| crystal | case | theory | remark | q_IAO(F) in the ground state [e] |
|---|---|---|---|---|
| SiO2/Si(001) stack | added F atom (bonded to 1 Si at 1.59 Å; at the interface) at a Si dangling bond (backed by two Si and one O) with added F (charge 0; 0.7 Å into the Si from the interface) in a stack | HSE06 | one small model of the interface | -0.54 |